Calculated properties

1. lead titanium tin oxide (Pb2TiSnO6) (P4/mmm): PBEsol electron effective mass 0.29 m_e
2. BaSr3F8 (R-3m), +1% biaxial strain in the (0001) plane, other dimensions held: WC electron effective mass 0.50 m_e
3. HfMgO7Si2 (C2), +1.5% uniaxial strain parallel to [010]: PBE electron effective mass 0.64 m_e
4. As2Ga3InP2 (Pmm2), ε_biax = +1% in the (001) plane, all other strains zero: GLLB-SC electron effective mass 0.07 m_e
5. SeTeZn2 (P3m1): PW91 electron effective mass 0.09 m_e
6. potassium gold cadmium sulfide (K2Au4CdS4) (Ibam), biaxial ε_∥ = +1.5%, (010) plane: PBE (remark: doubtful) electron effective mass 0.50 m_e
7. insoluble anhydrite (calcium sulfate), -1.6% uniaxial strain parallel to [100]: LDA electron effective mass 0.53 m_e
8. hafnium zirconium titanium oxide (Hf2ZrTiO8) (Pmm2): rSCAN electron effective mass 1.42 m_e
9. molybdenum sulfide selenide (P-6m2), biaxial ε_∥ = +0.75%, (0001) plane: GFN1-xTB (tight binding) (remark: doubtful: it relaxed to a cell whose proportions differ from the given one's by over 8%) electron effective mass 1.19 m_e
10. BiSbSnTe4 (R3m): rVV10 (remark: doubtful: the gap is so narrow that the bands may be inverted) electron effective mass 0.11 m_e
11. lead zinc oxide (Pb2ZnO3) (P4mm): rev-vdW-DF2 electron effective mass 0.60 m_e
12. scandium aluminum oxide (Sc3AlO6) (R-3), with the lattice vectors of AlIn3O6: LAK electron effective mass 2.73 m_e
13. 2H-tungsten diselenide (P63/mmc), ε_biax = +1.5% in the (0001) plane, all other strains zero: PBE electron effective mass 0.54 m_e
14. tetragonal BaTiO3 (P4mm), -2.4% biaxial strain in the (110) plane: PBEsol electron effective mass 0.59 m_e; vs experimental value: BaTiO3 (P4mm): electron mass 6.5 m_e (n-type)
15. GaPSe4 (I-4): RPBE electron effective mass 1.36 m_e
16. AlCuO4Si (I212121), at 3 GPa: optB88-vdW electron effective mass 0.44 m_e